DFT (PBEsol) predicts that SrLaPd2Sb2 (P-3m1) has a density ρ of 7.395 g/cc, a mean NN distance of 2.875 Å, a lattice parameter a of 4.534 Å, a cell parameter along the c axis of 8.612 Å and an average Sr-site bond length (12 nearest neighbors) of 3.443 Å.
DFT-LDA predicts that MoVN (P3m1) (on the lattice of TiVN) has a near-Fermi-level density of states (DOS, window half-width ≈ 0.2 eV) of 0.719 states/eV per atom and a ⟨v_F⟩ of 4.844 10⁵ m/s.
DFT (PBEsol) predicts that trigonal Ag2InAlO4 (P-3m1) has a formation energy per atom of -1.48 eV/atom.
DFT (PBEsol) predicts that orthorhombic CaSnTi2O6 (Amm2) has a speed of sound (shear waves, polycrystal) of 3.248 km/s and a Debye temperature from elastic constants of 462.9 K.
DFT (PBEsol) predicts that hexagonal SrSb (P6_3/mmc) has an average volume per atom of 36.1 Å³/atom.
hybrid DFT (HSE06) predicts that L12 Fe3Ga has a net spin moment of 2.02 μB per atom.
PET-OMAD-S (machine-learned potential) predicts that tetragonal ordered Si0.5Ge0.5 (P4_322) (+1.2% uniaxial deformation along [001]) has an average volume per atom of 21.3 Å³/atom.
MS0 gives hexagonal KAuBr2 (P6_3/mmc) a formation energy per atom of -1.01 eV/atom.